Simulation summary

Formula & Symmetry & Theory & Remark & Theoretical minimum direct band gap [eV] \\
\hline
NiSCl & Pmmn & DFT-HSE06 & - & 0.37 \\
Li$_{3}$Sm$_{2}$DySe$_{6}$ & C2/m & DFT-HSE06 & 4f levels left out & 2.81 \\